DFT results

rev-vdW-DF2//r2SCAN+rVV10 run on fluorinated α-phase Al2O3(0001) with 10.2 F per square nanometre, reaction Al* + F* + HNMe2(g) → Al(NMe2)* + HF(g) at a top Al atom (originally bonded to 3 F and 3 O), 1.37 nm² supercell with the surface rebuilt (remark: not checked against measurements; the starting site has a lower form; the surface has many rebuilt forms, and lower ones may exist) finished: energy of reaction for ligand uptake = 0.01 eV
r2SCAN+rVV10 run on α-AlF3(01-12) with one added AlF3 unit, reaction Al(NMe2)* + F* + HNMe2(g) → Al(NMe2)2* + HF(g) at the added Al atom (originally bonded to 5 F), 1.92 nm² cell (remark: not checked against measurements) finished: energy of reaction for ligand uptake = 0.85 eV